compound; system; method; remark; ¹⁷O quadrupolar coupling constant C_Q [MHz]
amorphous InGaZnO4 (cooled at 270 K/ps); O atom (bonded to 2 In and 1 Ga at 1.80 to 2.17 Å), defect-free, quenched sample 2; HSE06 on r2SCAN geometries; "such values missed their lab check; a learned potential made the glass"; 4.86